First-principles data

| crystal | symmetry | case | method | result |
|---|---|---|---|---|
| lead telluride Pb₂Te₃ | C2/c | - | GGA-PBEsol | enthalpy of formation -0.22 eV/atom |
| Mg2MnPN4 | Fmm2 | - | PBEsol+DMFT | calculated bandgap energy 0.58 eV |
| NdCuCoP2 | I-4m2 | - | PET-OMat-S (machine-learned potential) | elastic constant C44 81.93 GPa; Poisson's ratio from the Hill-averaged bulk and shear moduli 0.253; polycrystalline P-wave velocity 5.240 km/s; transverse acoustic velocity v_T in polycrystalline form 3.014 km/s; elastic Debye temperature θ_D 401.8 K |
| calcium cobalt germanide CaCoGe | P4/nmm | at 6 GPa | HSE | bulk modulus 100 GPa |